Calculated properties

We ran r2SCAN on the CuNiPtTa(100) surface (I-4m2, No. 119) (5.7 Å thick) and found that its surface energy per unit area is 2.55 J m⁻². We ran HISS on a neutral selenium-on-sulfur antisite in Cd3S2Se (Immm, No. 71) (supercell of 30 atoms) and found that its computed largest gap near E_F is 1.051 eV and its computed E_LUMO − E_HOMO is 1.051 eV. When Nb2TiHfGe2 (I4mm, No. 107) is calculated with PBEsol, the atomic volume is 17.2 Å3/atom. When NbTaCd2O7 (Cm, No. 8) is calculated with mTASK (remark: doubtful), the reciprocal of the direction-averaged inverse hole effective mass is 1.850 m₀. We ran HSE06 on GaCdAsS (R3m, No. 160) and found that its computed direct band gap is 1.345 eV and its reciprocal of the direction-averaged inverse hole effective mass is 0.171 m₀. We ran HSE06 on lead at the gallium position in GaNa5Ge2 (P2_1/m, No. 11) (sublattice concentration 1/4) and found that its computed largest gap near E_F is 0.283 eV and its computed E_LUMO − E_HOMO is 0.000 eV. When Al3AsSb2 (P6_3mc, No. 186) is calculated with HSEsol, the computed direct band gap is 0.944 eV and the reciprocal of the direction-averaged inverse hole effective mass is 0.244 m₀. When the Be2MgN2(10-11) surface (P-3m1, No. 164) (9.1 Å thick) is calculated with PBEsol+D3 (remark: doubtful: it includes the strain energy of another functional's geometry), the surface energy per unit area is 2.02 J m⁻².